Calculated properties

compound  system  theory  remark  result
0.25 ML O(fcc)/Ir(111)-(2×2)  Co atom (in C10H10Co2O4; bonded to 3 C and Co, and to 4 Ir of the surface) of reacted dicobalt hexacarbonyl tert-butylacetylene (split into C10H10Co2O4 (on Ir), CO (on Ir and O) and CO2 (with O from the slab, with no bond to the surface)), coverage 0.98 per nm²  r2SCAN ΔSCF on r2SCAN+rVV10 geometries  not checked against measurements; other products may be lower; less sure for a transition metal in a compound  initial-state part of the Co 2p3/2 shift (relative to Co bonded to 5 C and Co in gaseous CCTBA, after adding the adsorbate-free surface's work function) 0.01 eV
β-Si3N4(0001) slab terminated by 6.0 NH2 and 6.0 NH per square nanometer of surface  Co atom (in a molecule with no bond to the surface; bonded to 5 C and Co; one of 2 alike) of intact adsorbed dicobalt hexacarbonyl tert-butylacetylene, coverage 0.67 per nm²  r2SCAN ΔSCF on r2SCAN+rVV10 geometries  not checked against measurements; less sure for a transition metal in a compound  initial-state part of the Co 2p3/2 shift (relative to Co bonded to 5 C and Co in gaseous CCTBA) -0.22 eV